Relaxed structures from a DFT study of O2 adsorbed on hydroxylated MgO(111), with 13.1 bridging OH per nm²

They can include metastable forms and reference structures, such as a clean host or a free molecule. Learned potentials proposed many of the starting structures, and made any amorphous part.

A slab (H24Mg36O50, net moment 2 μB), relaxed in r2SCAN+rVV10 with the first 36 atoms held:
110
Lattice="10.2758 0 0 -5.1379 8.8991 0 0 0 26" pbc="T T F"
H 0.854 1.482 5
H 5.992 1.482 5
H 3.423 2.966 5
H 8.561 2.966 5
H 0.854 4.449 5
H 5.992 4.449 5
H -1.714 5.932 5
H 3.423 5.932 5
H 0.854 7.415 5
H 5.992 7.415 5
H -1.714 8.898 5
H 3.424 8.898 5
O 0.855 1.48 5.954
O 5.993 1.48 5.954
O 3.424 2.963 5.954
O 8.562 2.963 5.954
O 0.855 4.446 5.954
O 5.993 4.446 5.954
O -1.714 5.929 5.954
O 3.424 5.929 5.954
O 0.855 7.412 5.954
O 5.993 7.412 5.954
O -1.714 8.896 5.954
O 3.424 8.896 5.954
Mg 2.567 1.48 7.016
Mg 7.705 1.48 7.016
Mg -0.002 2.963 7.016
Mg 5.136 2.963 7.016
Mg 2.567 4.446 7.016
Mg 7.705 4.446 7.016
Mg -0.002 5.93 7.016
Mg 5.136 5.93 7.016
Mg -2.57 7.413 7.016
Mg 2.567 7.413 7.016
Mg -0.002 8.896 7.016
Mg 5.136 8.896 7.016
O 4.28 1.48 8.235
O 9.418 1.48 8.235
O 1.711 2.963 8.235
O 6.849 2.963 8.235
O -0.858 4.447 8.235
O 4.28 4.447 8.235
O 1.711 5.93 8.235
O 6.849 5.93 8.235
O -0.858 7.413 8.234
O 4.28 7.413 8.235
O -3.427 8.896 8.234
O 1.711 8.896 8.234
Mg 0.855 1.48 9.448
Mg 5.992 1.48 9.447
Mg 3.424 2.963 9.448
Mg 8.562 2.964 9.448
Mg 0.854 4.447 9.448
Mg 5.992 4.447 9.448
Mg -1.714 5.929 9.448
Mg 3.424 5.93 9.448
Mg 0.855 7.413 9.447
Mg 5.993 7.413 9.448
Mg -1.715 8.896 9.448
Mg 3.423 8.896 9.447
O 2.567 1.48 10.659
O 7.705 1.479 10.658
O -0.002 2.964 10.66
O 5.136 2.963 10.659
O 2.568 4.447 10.659
O 7.706 4.447 10.66
O -0.002 5.93 10.658
O 5.136 5.93 10.659
O -2.571 7.414 10.659
O 2.567 7.413 10.659
O -0.002 8.896 10.659
O 5.136 8.896 10.659
Mg 4.28 1.48 11.879
Mg 9.418 1.48 11.878
Mg 1.711 2.963 11.88
Mg 6.849 2.963 11.878
Mg -0.858 4.447 11.884
Mg 4.28 4.447 11.881
Mg 1.711 5.93 11.877
Mg 6.849 5.93 11.88
Mg -0.858 7.413 11.877
Mg 4.28 7.413 11.879
Mg -3.427 8.896 11.881
Mg 1.711 8.896 11.88
O 0.854 1.48 12.94
O 5.993 1.48 12.94
O 3.423 2.963 12.94
O 8.56 2.961 12.938
O 0.857 4.447 12.939
O 5.993 4.446 12.941
O -1.715 5.932 12.939
O 3.423 5.93 12.94
O 0.854 7.412 12.94
O 5.992 7.413 12.94
O -1.714 8.895 12.94
O 3.424 8.896 12.94
H 3.424 -0.001 13.894
H 0.845 1.492 13.894
H 5.993 1.481 13.894
H 8.547 2.939 13.891
H 3.424 2.964 13.894
H 6.007 4.444 13.894
H 0.871 4.468 13.892
H 3.425 5.931 13.894
H -1.704 5.956 13.892
H 0.851 7.407 13.894
H 5.993 7.414 13.894
H 3.424 8.897 13.894
O -0.593 4.902 15.844
O -1.199 3.869 16.014

A slab (H24Mg36O50, net moment 2 μB), relaxed in r2SCAN+rVV10 with the first 36 atoms held:
110
Lattice="10.2758 0 0 -5.1379 8.8991 0 0 0 26" pbc="T T F"
H 0.854 1.482 5
H 5.992 1.482 5
H 3.423 2.966 5
H 8.561 2.966 5
H 0.854 4.449 5
H 5.992 4.449 5
H -1.714 5.932 5
H 3.423 5.932 5
H 0.854 7.415 5
H 5.992 7.415 5
H -1.714 8.898 5
H 3.424 8.898 5
O 0.855 1.48 5.954
O 5.993 1.48 5.954
O 3.424 2.963 5.954
O 8.562 2.963 5.954
O 0.855 4.446 5.954
O 5.993 4.446 5.954
O -1.714 5.929 5.954
O 3.424 5.929 5.954
O 0.855 7.412 5.954
O 5.993 7.412 5.954
O -1.714 8.896 5.954
O 3.424 8.896 5.954
Mg 2.567 1.48 7.016
Mg 7.705 1.48 7.016
Mg -0.002 2.963 7.016
Mg 5.136 2.963 7.016
Mg 2.567 4.446 7.016
Mg 7.705 4.446 7.016
Mg -0.002 5.93 7.016
Mg 5.136 5.93 7.016
Mg -2.57 7.413 7.016
Mg 2.567 7.413 7.016
Mg -0.002 8.896 7.016
Mg 5.136 8.896 7.016
O 4.28 1.48 8.235
O 9.418 1.48 8.235
O 1.711 2.963 8.235
O 6.849 2.963 8.235
O -0.858 4.447 8.234
O 4.28 4.447 8.235
O 1.711 5.93 8.235
O 6.849 5.93 8.235
O -0.858 7.413 8.235
O 4.28 7.413 8.235
O -3.427 8.896 8.235
O 1.711 8.896 8.234
Mg 0.855 1.48 9.448
Mg 5.992 1.48 9.448
Mg 3.423 2.964 9.448
Mg 8.561 2.964 9.448
Mg 0.854 4.447 9.448
Mg 5.992 4.447 9.448
Mg -1.714 5.929 9.448
Mg 3.424 5.93 9.448
Mg 0.854 7.413 9.447
Mg 5.992 7.413 9.448
Mg -1.715 8.896 9.448
Mg 3.423 8.896 9.447
O 2.567 1.48 10.66
O 7.704 1.479 10.658
O -0.002 2.964 10.659
O 5.136 2.963 10.659
O 2.568 4.447 10.659
O 7.705 4.447 10.659
O -0.002 5.93 10.658
O 5.136 5.93 10.659
O -2.571 7.413 10.659
O 2.567 7.413 10.659
O -0.002 8.896 10.659
O 5.136 8.896 10.659
Mg 4.279 1.48 11.88
Mg 9.417 1.48 11.877
Mg 1.71 2.963 11.88
Mg 6.848 2.963 11.878
Mg -0.859 4.447 11.884
Mg 4.28 4.447 11.881
Mg 1.711 5.93 11.877
Mg 6.848 5.93 11.88
Mg -0.858 7.413 11.877
Mg 4.279 7.413 11.879
Mg -3.428 8.896 11.881
Mg 1.71 8.896 11.88
O 0.853 1.48 12.941
O 5.992 1.48 12.94
O 3.423 2.963 12.94
O 8.56 2.961 12.938
O 0.856 4.447 12.939
O 5.992 4.446 12.94
O -1.716 5.932 12.939
O 3.422 5.93 12.94
O 0.853 7.412 12.94
O 5.992 7.413 12.94
O -1.714 8.896 12.94
O 3.423 8.897 12.94
H 0.845 1.492 13.894
H 5.993 1.481 13.894
H 8.551 2.939 13.891
H 3.424 2.964 13.894
H 6.008 4.444 13.894
H 0.871 4.468 13.892
H 3.426 5.931 13.894
H -1.702 5.953 13.892
H 0.851 7.407 13.894
H 5.994 7.414 13.894
H -1.715 8.898 13.894
H 3.425 8.896 13.894
O -0.61 4.908 15.848
O -1.144 3.835 16.013

A slab (H24Mg36O50, net moment 2 μB), relaxed in r2SCAN+rVV10 with the first 36 atoms held:
110
Lattice="10.2758 0 0 -5.1379 8.8991 0 0 0 26" pbc="T T F"
H 0.854 1.482 5
H 5.992 1.482 5
H 3.423 2.966 5
H 8.561 2.966 5
H 0.854 4.449 5
H 5.992 4.449 5
H -1.714 5.932 5
H 3.423 5.932 5
H 0.854 7.415 5
H 5.992 7.415 5
H -1.714 8.898 5
H 3.424 8.898 5
O 0.855 1.48 5.954
O 5.993 1.48 5.954
O 3.424 2.963 5.954
O 8.562 2.963 5.954
O 0.855 4.446 5.954
O 5.993 4.446 5.954
O -1.714 5.929 5.954
O 3.424 5.929 5.954
O 0.855 7.412 5.954
O 5.993 7.412 5.954
O -1.714 8.896 5.954
O 3.424 8.896 5.954
Mg 2.567 1.48 7.016
Mg 7.705 1.48 7.016
Mg -0.002 2.963 7.016
Mg 5.136 2.963 7.016
Mg 2.567 4.446 7.016
Mg 7.705 4.446 7.016
Mg -0.002 5.93 7.016
Mg 5.136 5.93 7.016
Mg -2.57 7.413 7.016
Mg 2.567 7.413 7.016
Mg -0.002 8.896 7.016
Mg 5.136 8.896 7.016
O 4.28 1.48 8.235
O 9.418 1.48 8.235
O 1.711 2.963 8.235
O 6.849 2.963 8.235
O -0.858 4.446 8.235
O 4.28 4.447 8.235
O 1.711 5.93 8.235
O 6.849 5.93 8.234
O -0.858 7.413 8.234
O 4.28 7.413 8.235
O -3.427 8.896 8.235
O 1.711 8.896 8.235
Mg 0.854 1.48 9.448
Mg 5.992 1.48 9.448
Mg 3.423 2.963 9.448
Mg 8.562 2.963 9.447
Mg 0.855 4.446 9.448
Mg 5.992 4.447 9.448
Mg -1.714 5.93 9.447
Mg 3.424 5.93 9.448
Mg 0.855 7.413 9.448
Mg 5.992 7.412 9.448
Mg -1.714 8.896 9.448
Mg 3.424 8.896 9.448
O 2.568 1.48 10.658
O 7.705 1.48 10.659
O -0.002 2.963 10.659
O 5.136 2.963 10.659
O 2.567 4.446 10.659
O 7.705 4.447 10.657
O -0.002 5.93 10.658
O 5.136 5.929 10.659
O -2.57 7.412 10.659
O 2.567 7.413 10.659
O -0.002 8.896 10.659
O 5.136 8.895 10.658
Mg 4.28 1.48 11.88
Mg 9.418 1.48 11.881
Mg 1.711 2.963 11.882
Mg 6.848 2.963 11.877
Mg -0.858 4.446 11.877
Mg 4.28 4.446 11.88
Mg 1.711 5.93 11.878
Mg 6.849 5.929 11.88
Mg -0.858 7.412 11.88
Mg 4.28 7.413 11.88
Mg -3.426 8.895 11.877
Mg 1.711 8.896 11.88
O 0.856 1.478 12.938
O 5.993 1.48 12.94
O 3.424 2.962 12.941
O 8.56 2.963 12.937
O 0.855 4.447 12.938
O 5.994 4.446 12.94
O -1.713 5.928 12.941
O 3.424 5.929 12.94
O 0.855 7.412 12.94
O 5.993 7.413 12.94
O -1.714 8.895 12.94
O 3.424 8.895 12.941
H 8.569 0.008 13.895
H 0.867 1.462 13.891
H 5.992 1.484 13.894
H 3.412 2.962 13.895
H 8.542 2.987 13.89
H 5.989 4.446 13.894
H 0.84 4.472 13.891
H -1.711 5.922 13.894
H 3.421 5.932 13.894
H -4.282 7.415 13.894
H 0.857 7.417 13.894
H -1.716 8.895 13.894
O -0.303 3.437 15.835
O 0.316 2.409 15.989

A slab (H24Mg36O50, net moment 2 μB), relaxed in r2SCAN+rVV10 with the first 36 atoms held:
110
Lattice="10.2758 0 0 -5.1379 8.8991 0 0 0 26" pbc="T T F"
H 0.854 1.482 5
H 5.992 1.482 5
H 3.423 2.966 5
H 8.561 2.966 5
H 0.854 4.449 5
H 5.992 4.449 5
H -1.714 5.932 5
H 3.423 5.932 5
H 0.854 7.415 5
H 5.992 7.415 5
H -1.714 8.898 5
H 3.424 8.898 5
O 0.855 1.48 5.954
O 5.993 1.48 5.954
O 3.424 2.963 5.954
O 8.562 2.963 5.954
O 0.855 4.446 5.954
O 5.993 4.446 5.954
O -1.714 5.929 5.954
O 3.424 5.929 5.954
O 0.855 7.412 5.954
O 5.993 7.412 5.954
O -1.714 8.896 5.954
O 3.424 8.896 5.954
Mg 2.567 1.48 7.016
Mg 7.705 1.48 7.016
Mg -0.002 2.963 7.016
Mg 5.136 2.963 7.016
Mg 2.567 4.446 7.016
Mg 7.705 4.446 7.016
Mg -0.002 5.93 7.016
Mg 5.136 5.93 7.016
Mg -2.57 7.413 7.016
Mg 2.567 7.413 7.016
Mg -0.002 8.896 7.016
Mg 5.136 8.896 7.016
O 4.28 1.48 8.235
O 9.418 1.48 8.235
O 1.711 2.963 8.235
O 6.849 2.963 8.235
O -0.858 4.447 8.235
O 4.28 4.447 8.235
O 1.711 5.93 8.235
O 6.849 5.93 8.235
O -0.858 7.413 8.235
O 4.28 7.413 8.235
O -3.427 8.896 8.234
O 1.711 8.896 8.235
Mg 0.854 1.48 9.447
Mg 5.992 1.48 9.448
Mg 3.424 2.963 9.448
Mg 8.562 2.963 9.448
Mg 0.854 4.446 9.448
Mg 5.992 4.446 9.448
Mg -1.714 5.929 9.448
Mg 3.424 5.929 9.448
Mg 0.855 7.413 9.448
Mg 5.992 7.413 9.447
Mg -1.715 8.896 9.448
Mg 3.423 8.896 9.448
O 2.567 1.48 10.659
O 7.705 1.479 10.659
O -0.002 2.963 10.658
O 5.136 2.963 10.66
O 2.568 4.447 10.659
O 7.706 4.446 10.66
O -0.002 5.929 10.66
O 5.136 5.93 10.659
O -2.571 7.414 10.658
O 2.567 7.413 10.66
O -0.002 8.896 10.659
O 5.136 8.896 10.659
Mg 4.279 1.48 11.88
Mg 9.418 1.48 11.877
Mg 1.711 2.963 11.877
Mg 6.848 2.963 11.88
Mg -0.858 4.446 11.884
Mg 4.28 4.447 11.881
Mg 1.711 5.93 11.88
Mg 6.848 5.93 11.878
Mg -0.858 7.413 11.878
Mg 4.28 7.413 11.879
Mg -3.428 8.896 11.88
Mg 1.71 8.896 11.881
O 0.854 1.481 12.94
O 5.992 1.48 12.941
O 3.422 2.963 12.94
O 8.56 2.961 12.939
O 0.857 4.446 12.939
O 5.992 4.447 12.94
O -1.716 5.932 12.938
O 3.423 5.93 12.94
O 0.854 7.413 12.941
O 5.992 7.413 12.94
O -1.715 8.896 12.94
O 3.424 8.897 12.94
H 0.851 1.487 13.894
H 5.993 1.479 13.894
H 8.572 2.938 13.892
H 3.426 2.962 13.894
H 0.874 4.424 13.892
H 6.007 4.449 13.894
H 3.424 5.929 13.894
H -1.727 5.952 13.891
H 0.844 7.4 13.894
H 5.993 7.412 13.894
H -1.713 8.895 13.894
H 3.424 8.894 13.894
O -0.599 3.985 15.848
O -1.159 5.043 16.017

A slab (H24Mg36O50, net moment 2 μB), relaxed in r2SCAN+rVV10 with the first 36 atoms held:
110
Lattice="10.2758 0 0 -5.1379 8.8991 0 0 0 26" pbc="T T F"
H 0.854 1.482 5
H 5.992 1.482 5
H 3.423 2.966 5
H 8.561 2.966 5
H 0.854 4.449 5
H 5.992 4.449 5
H -1.714 5.932 5
H 3.423 5.932 5
H 0.854 7.415 5
H 5.992 7.415 5
H -1.714 8.898 5
H 3.424 8.898 5
O 0.855 1.48 5.954
O 5.993 1.48 5.954
O 3.424 2.963 5.954
O 8.562 2.963 5.954
O 0.855 4.446 5.954
O 5.993 4.446 5.954
O -1.714 5.929 5.954
O 3.424 5.929 5.954
O 0.855 7.412 5.954
O 5.993 7.412 5.954
O -1.714 8.896 5.954
O 3.424 8.896 5.954
Mg 2.567 1.48 7.016
Mg 7.705 1.48 7.016
Mg -0.002 2.963 7.016
Mg 5.136 2.963 7.016
Mg 2.567 4.446 7.016
Mg 7.705 4.446 7.016
Mg -0.002 5.93 7.016
Mg 5.136 5.93 7.016
Mg -2.57 7.413 7.016
Mg 2.567 7.413 7.016
Mg -0.002 8.896 7.016
Mg 5.136 8.896 7.016
O 6.853 -0.001 8.229
O 4.28 1.485 8.229
O 9.419 1.478 8.235
O 1.711 2.962 8.234
O 6.851 2.968 8.24
O -0.86 4.445 8.238
O 4.278 4.446 8.235
O 1.706 5.929 8.237
O 6.848 5.928 8.238
O -0.859 7.411 8.232
O 4.279 7.413 8.233
O -3.425 8.892 8.237
Mg 3.423 0.009 9.436
Mg 8.56 2.951 9.445
Mg 0.864 4.442 9.444
Mg 5.982 4.439 9.445
Mg -1.714 5.929 9.438
Mg 0.865 7.418 9.436
Mg 5.984 7.419 9.444
Mg 0.857 1.475 9.457
Mg 5.995 1.484 9.452
Mg 3.423 2.963 9.456
Mg 3.418 5.929 9.456
Mg 3.424 8.896 9.456
O 5.144 0.01 10.614
O 0.003 2.953 10.649
O 5.125 5.929 10.648
O 2.57 1.475 10.655
O 7.708 1.487 10.666
O 5.141 2.969 10.666
O 2.56 4.446 10.666
O -2.559 4.466 10.688
O -0.029 5.925 10.671
O -2.561 7.386 10.671
O 2.561 7.412 10.655
O 5.139 8.889 10.666
Mg -0.826 4.388 11.812
Mg 6.783 5.928 11.812
Mg -0.812 7.492 11.799
Mg 1.727 0 11.908
Mg 4.275 1.476 11.893
Mg 9.417 1.474 11.905
Mg 6.84 2.948 11.916
Mg 1.718 2.964 11.9
Mg 4.275 4.442 11.905
Mg 1.705 5.945 11.908
Mg 4.277 7.419 11.9
Mg 1.71 8.889 11.893
O 0.853 1.485 12.941
O 5.986 1.469 12.948
O -1.708 3.003 12.934
O 3.424 2.966 12.946
O 0.816 4.46 12.93
O 6.024 4.473 12.934
O 3.429 5.931 12.941
O -4.252 7.386 12.929
O 0.833 7.41 12.922
O -1.706 8.877 12.921
O 3.426 8.897 12.946
O -1.673 6 13.127
H 5.878 1.282 13.88
H 0.919 1.442 13.892
H 3.442 2.863 13.895
H -1.686 2.997 13.888
H 0.792 4.506 13.883
H 6.008 4.488 13.888
H 3.36 5.966 13.892
H -4.202 7.389 13.883
H 0.561 7.492 13.852
H -1.499 8.682 13.852
H 3.327 8.862 13.895
O -1.653 6.035 14.389
O -0.578 7.901 15.176
H -0.789 7.539 16.043

A slab (H24Mg36O50, net moment 2 μB), relaxed in r2SCAN+rVV10 with the first 36 atoms held:
110
Lattice="10.2758 0 0 -5.1379 8.8991 0 0 0 26" pbc="T T F"
H 0.854 1.482 5
H 5.992 1.482 5
H 3.423 2.966 5
H 8.561 2.966 5
H 0.854 4.449 5
H 5.992 4.449 5
H -1.714 5.932 5
H 3.423 5.932 5
H 0.854 7.415 5
H 5.992 7.415 5
H -1.714 8.898 5
H 3.424 8.898 5
O 0.855 1.48 5.954
O 5.993 1.48 5.954
O 3.424 2.963 5.954
O 8.562 2.963 5.954
O 0.855 4.446 5.954
O 5.993 4.446 5.954
O -1.714 5.929 5.954
O 3.424 5.929 5.954
O 0.855 7.412 5.954
O 5.993 7.412 5.954
O -1.714 8.896 5.954
O 3.424 8.896 5.954
Mg 2.567 1.48 7.016
Mg 7.705 1.48 7.016
Mg -0.002 2.963 7.016
Mg 5.136 2.963 7.016
Mg 2.567 4.446 7.016
Mg 7.705 4.446 7.016
Mg -0.002 5.93 7.016
Mg 5.136 5.93 7.016
Mg -2.57 7.413 7.016
Mg 2.567 7.413 7.016
Mg -0.002 8.896 7.016
Mg 5.136 8.896 7.016
O 4.28 1.48 8.235
O 9.418 1.48 8.235
O 1.711 2.963 8.235
O 6.849 2.963 8.235
O -0.858 4.447 8.235
O 4.28 4.446 8.234
O 1.711 5.93 8.235
O 6.849 5.93 8.235
O -0.858 7.413 8.235
O 4.28 7.413 8.234
O -3.427 8.896 8.234
O 1.711 8.896 8.235
Mg 0.854 1.48 9.448
Mg 5.992 1.48 9.448
Mg 3.424 2.963 9.448
Mg 8.561 2.964 9.448
Mg 0.854 4.447 9.448
Mg 5.992 4.446 9.447
Mg -1.714 5.93 9.448
Mg 3.423 5.93 9.447
Mg 0.854 7.413 9.448
Mg 5.992 7.413 9.447
Mg -1.715 8.896 9.448
Mg 3.424 8.896 9.448
O 2.567 1.48 10.659
O 7.705 1.481 10.659
O -0.002 2.963 10.659
O 5.136 2.963 10.659
O 2.568 4.447 10.658
O 7.704 4.446 10.658
O -0.002 5.93 10.66
O 5.135 5.93 10.659
O -2.571 7.413 10.658
O 2.568 7.413 10.658
O -0.002 8.896 10.659
O 5.136 8.896 10.659
Mg 4.279 1.48 11.88
Mg 9.417 1.481 11.88
Mg 1.711 2.963 11.877
Mg 6.848 2.964 11.88
Mg -0.859 4.447 11.882
Mg 4.279 4.447 11.88
Mg 1.71 5.93 11.877
Mg 6.848 5.93 11.877
Mg -0.859 7.413 11.881
Mg 4.279 7.413 11.88
Mg -3.427 8.896 11.88
Mg 1.711 8.897 11.877
O 0.854 1.48 12.94
O 5.992 1.48 12.94
O 3.422 2.964 12.94
O 8.56 2.963 12.941
O 0.855 4.445 12.938
O 5.992 4.447 12.94
O -1.718 5.93 12.938
O 3.421 5.93 12.941
O 0.855 7.415 12.938
O 5.992 7.412 12.94
O -1.715 8.896 12.941
O 3.423 8.896 12.94
H 8.563 0.001 13.894
H 0.858 1.482 13.894
H 5.995 1.479 13.893
H -1.71 2.975 13.895
H 3.425 2.96 13.894
H 0.883 4.442 13.891
H 5.993 4.449 13.894
H -1.74 5.932 13.891
H 3.415 5.93 13.895
H 0.883 7.417 13.891
H 5.993 7.411 13.894
H -1.71 8.884 13.895
O 0.545 5.904 15.846
O -0.653 5.977 15.999
